r²SCAN+rVV10 predicts that orthorhombic Cs<sub>2</sub>MgTiS<sub>4</sub> [Fddd, #70] has a V<sub>zz</sub>(S) of 1.20 ×10²¹ V/m², an asymmetry parameter η of the S EFG tensor of 0.29, a modulus of the sulfur nuclear quadrupole coupling e²Qq/h of 2.02 MHz and a highest NQR transition frequency for S of 1.02 MHz.
r2SCAN gives ScZrPdIn [P4mm] a V<sub>zz</sub>(In) of -10.3 ×10²¹ V/m², an asymmetry parameter η of the In EFG tensor of 0.00, a modulus of the indium nuclear quadrupole coupling e²Qq/h of 193 MHz and a highest NQR transition frequency for In of 32.1 MHz.
r2SCAN predicts that orthorhombic SrIrZn [Imma, #74] has a V<sub>zz</sub>(Sr) of -2.46 ×10²¹ V/m², an asymmetry parameter η of the Sr EFG tensor of 0.53, a modulus of the strontium nuclear quadrupole coupling e²Qq/h of 18.2 MHz, a highest NQR transition frequency for Sr of 2.96 MHz, a V<sub>zz</sub>(Zn) of 8.71 ×10²¹ V/m² and an asymmetry parameter η of the Zn EFG tensor of 0.94.
r²SCAN+rVV10 predicts that monoclinic C<sub>6</sub>H<sub>2</sub>Cl<sub>4</sub> [P2<sub>1</sub>/c, #14] has a V<sub>zz</sub>(H) of 2.81 ×10²¹ V/m², an asymmetry parameter η of the H EFG tensor of 0.08, a modulus of the hydrogen nuclear quadrupole coupling e²Qq/h of 0.194 MHz and a highest NQR transition frequency for H of 0.150 MHz.
r2SCAN predicts that rhombohedral MoAl<sub>5</sub> [R-3c, #167] has a V<sub>zz</sub>(Mo) of 5.10 ×10²¹ V/m², an asymmetry parameter η of the Mo EFG tensor of 0.00, a modulus of the molybdenum nuclear quadrupole coupling e²Qq/h of 2.71 MHz and a highest NQR transition frequency for Mo of 0.814 MHz.
r2SCAN predicts that Ca2ScAlO [P4/mmm] has a V<sub>zz</sub>(Ca) of -1.71 ×10²¹ V/m², an asymmetry parameter η of the Ca EFG tensor of 0.64, a modulus of the calcium nuclear quadrupole coupling e²Qq/h of 1.69 MHz, a highest NQR transition frequency for Ca of 0.347 MHz, a V<sub>zz</sub>(Sc) of -2.83 ×10²¹ V/m² and an asymmetry parameter η of the Sc EFG tensor of 0.00.
r2SCAN predicts that SrAg3F12 [R-3c] has a V<sub>zz</sub>(Ag) of -15.3 ×10²¹ V/m², an asymmetry parameter η of the Ag EFG tensor of 0.17, a V<sub>zz</sub>(Sr) of 4.47 ×10²¹ V/m², an asymmetry parameter η of the Sr EFG tensor of 0.00, a modulus of the strontium nuclear quadrupole coupling e²Qq/h of 32.9 MHz and a highest NQR transition frequency for Sr of 5.49 MHz.
r²SCAN+rVV10 predicts that K2YAcSe4 [P2/m] has a V<sub>zz</sub>(Y) of 1.94 ×10²¹ V/m², an asymmetry parameter η of the Y EFG tensor of 0.22, a V<sub>zz</sub>(Ac) of 11.7 ×10²¹ V/m² and an asymmetry parameter η of the Ac EFG tensor of 0.76.
r²SCAN+rVV10 predicts that triclinic C<sub>24</sub>H<sub>19</sub>NO<sub>5</sub>S [P1, #1] has a V<sub>zz</sub>(N) of 5.99 ×10²¹ V/m², an asymmetry parameter η of the N EFG tensor of 0.65, a modulus of the nitrogen nuclear quadrupole coupling e²Qq/h of 2.96 MHz, a highest NQR transition frequency for N of 2.70 MHz, a V<sub>zz</sub>(S) of 15.6 ×10²¹ V/m² and an asymmetry parameter η of the S EFG tensor of 0.40.
r2SCAN gives orthorhombic YMg<sub>4</sub>Ga<sub>2</sub> [Cmmm, #65] a V<sub>zz</sub>(Y) of 2.34 ×10²¹ V/m², an asymmetry parameter η of the Y EFG tensor of 0.03, a V<sub>zz</sub>(Ga) of 0.68 ×10²¹ V/m², an asymmetry parameter η of the Ga EFG tensor of 0.86, a modulus of the gallium nuclear quadrupole coupling e²Qq/h of 2.81 MHz and a highest NQR transition frequency for Ga of 1.57 MHz.
r2SCAN gives La2Co3ZnGe4 [P-4m2] a V<sub>zz</sub>(La) of 5.25 ×10²¹ V/m², an asymmetry parameter η of the La EFG tensor of 0.68, a modulus of the lanthanum nuclear quadrupole coupling e²Qq/h of 26.2 MHz, a highest NQR transition frequency for La of 5.34 MHz, a V<sub>zz</sub>(Zn) of -1.37 ×10²¹ V/m² and an asymmetry parameter η of the Zn EFG tensor of 0.00.
r2SCAN predicts that Sc4PdInGa2 [R-3m] has a V<sub>zz</sub>(Pd) of 3.56 ×10²¹ V/m², an asymmetry parameter η of the Pd EFG tensor of 0.00, a modulus of the palladium nuclear quadrupole coupling e²Qq/h of 56.9 MHz, a highest NQR transition frequency for Pd of 17.1 MHz, a V<sub>zz</sub>(In) of -2.50 ×10²¹ V/m² and an asymmetry parameter η of the In EFG tensor of 0.00.